Pt3Pb2Se2 (space group Cmcm, #63) was studied in r2SCAN+rVV10, where its ΔEf equals -0.4 eV per atom.

Within r2SCAN+rVV10, from the optical spectrum, Na3Bi4Sb (space group P4/mmm) is found to have a plasma frequency of the conduction electrons of 7.71 eV.